First-principles data

- Hf₃SSe₅ (space group #156): rVV10 bulk modulus 37 GPa
- GeHfO₄ (space group #141): PET-OMat-S (machine-learned potential) bulk modulus 201 GPa [expt.: GeHfO4 (I41/a): bulk modulus = 242 GPa]
- Cl₆MgSn (space group #148): PBEsol bulk modulus 26 GPa
- AsBr₆Li₂Tl (space group #148): PET-OMat-S (machine-learned potential) bulk modulus 14 GPa
- AlCaOY₂ (space group #123): HSE06 bulk modulus 78 GPa
- AlBrHgS (space group #156): PET-MAD-S 1.6+D3(BJ) (machine-learned potential) bulk modulus 24 GPa
- SrB2ZrS3O3 (space group P1): MACE-MPA-0 (machine-learned potential) bulk modulus 66 GPa
- LuO₈Ta₂Y (space group #3): MACE-MPA-0+D3(BJ) (machine-learned potential) bulk modulus 135 GPa
- Au₃GaLa₂ (space group #25): PET-OMAD-S (machine-learned potential) (remark: doubtful: it relaxed to a cell whose proportions differ from the given one's by over 8%) bulk modulus 75 GPa
- Ta2TiB6 (space group P6/mmm): PBEsol bulk modulus 303 GPa
- CsInO₂ (space group #166): PBEsol bulk modulus 93 GPa
- HfMg₂Pd₄ScSr₂ (space group #21): PET-OMat-S (machine-learned potential) bulk modulus 61 GPa